Compound & Space group & Case & Theory & Remark & Result \\
\hline
VFe$_3$ & Pm$\bar{3}$m & - & LDA & doubtful & magnetic moment 0.96 μB/atom \\
NbVInC & P-3m1 & - & SevenNet-l3i5 (machine-learned potential) & - & lowest optical phonon at the zone centre (negative if imaginary) 60.79 cm⁻¹ \\
Sc$_3$AsS & P2$_1$/m & - & HSE06 & - & theoretical band gap 0.00 eV \\
FeMn$_3$Ni$_3$ & R3m & +0.8% uniaxial deformation along [0001] & LDA & - & density of states within about 0.2 eV of the Fermi level 1.525 states/eV per atom \\